Calculated properties

In₃Pt₂Y₂(100) surface (No. 12), film thickness 9.5 Å
functional: HSE
work function: 3.73 eV